DFT results

compound & symmetry & case & functional & result \\
\hline
In4Ga2P5As & P3m1, No. 156 & - & DFT (r2SCAN) & m_h* (harmonic average over directions) 0.196 mₑ \\
Nb3Ru4Ni & I4/mmm, No. 139 & - & PET-OMat-S (machine-learned potential) & lowest optical phonon frequency at Γ (imaginary shown as negative) -59.07 cm^-1 \\
CuGaOSe & P3m1, No. 156 & pressure: 5 GPa & DFT (r2SCAN) & calculated E_gap 0.0 eV \\
ScS & P63/mmc, No. 194 & - & PET-OMat-S (machine-learned potential) & c44 72.90 GPa; ν_H 0.275; isotropic aggregate V_P 6.643 km/s; transverse elastic wave velocity in the polycrystal 3.698 km/s; elastic Debye temperature θ_D 466.1 K \\
Ta4ZrFe5 & P4/mmm, No. 123 & pressure: 6 GPa & WC & average DOS within approximately ±0.2 eV of the Fermi level 0.733 states/eV per atom; spin polarization P close to the Fermi level 65.46 %; maximum local spin moment 1.088 μ_B \\
PbCd2SnTe4 & Pmmm, No. 47 & - & LDA (VWN) & average DOS within approximately ±0.2 eV of the Fermi level 0.220 states/eV per atom \\
C31H19N3 & Cc, No. 9 & - & rVV10 & effective mass of electrons 5.94 mₑ \\
W4Ir2PtAg & Pmm2, No. 25 & -0.5% biaxial strain parallel to (001) & r2SCAN-L & average DOS within approximately ±0.2 eV of the Fermi level 0.525 states/eV per atom \\